Computed values

## V_O–2H complex near the Al2O3/Ga-terminated GaAs(001) interface, 0.1 Å into the amorphous Al2O3 from interface 1, the upper cation-terminated (001) face of GaAs against Al2O3
TASK results
remark: one site in one model; a metastable level in HSE06; includes a wider rearrangement of the stack; the same calculation in HSE06 missed its lab check
-1/-2 trap level above the GaAs valence band edge: 0.59 eV